Simulation summary

compound & symmetry & system & functional & result \\
\hline
SrMgNi(PO4)2 & P-1 & - & r2SCAN+U & rms displacement along one axis at 0 K (Sr) 0.041 Å; rms displacement along one axis at 0 K (Mg) 0.054 Å; rms displacement along one axis at 0 K (Ni) 0.040 Å; rms displacement along one axis at 0 K (P) 0.040 Å; rms displacement along one axis at 0 K (O) 0.057 Å \\
Sr2YSbO6 & P21/c & at 600 K & DFT (r2SCAN) & lattice thermal conductivity (a) 1.9 W/(m K); lattice thermal conductivity (b) 1.8 W/(m K); lattice thermal conductivity (c) 1.9 W/(m K) \\
AgScTe2 & R3m & - & r2SCAN and r2SCAN+rVV10 & refractive indices for light polarised (across c) 3.331; refractive indices for light polarised (along c) 3.152 \\
CaLa4Te5 & I4/mmm & - & PBEsol with spin–orbit coupling & resistivity rise at 300 K 0.34 % per K; resistivity at 77 K 6.6 μΩ cm; resistivity of 8nm wire along best of three axes at 300 K 43 μΩ cm; current weighted mean free path at 300 K 6.1 nm; Drude lifetime at 300 K 10 fs; electronic thermal conductivity by Wiedemann Franz at 300 K 23 W/(m K) \\
KSr(BH4)3 & Pna2_1 & - & DFT (r2SCAN) & strongest infrared line 2391 cm-1; strongest infrared line's intensity 687 km/mol; total infrared intensity 5595 km/mol; highest polar longitudinal frequency 2451 cm-1 \\
c-Na3PSe4 & - & - & DFT (r2SCAN) & mean longitudinal polar phonon 19 meV \\
InRhF6 & C2/m & - & r2SCAN+rVV10 & isochoric specific heat at 298 K 0.492 J/(g K) \\
LiMn(SO4)(OH) & P2_1/c & temperature: 300 K & r2SCAN+U & lattice thermal conductivity within one 100 nm grain (a) 1.6 W/(m K); lattice thermal conductivity within one 100 nm grain (b) 2.6 W/(m K); lattice thermal conductivity within one 100 nm grain (c) 2.3 W/(m K) \\